formula, space group, functional, calculated electronic band gap [eV]
NaZr2S3Cl3, P31m, GW (G₀W₀@r2SCAN), 4.31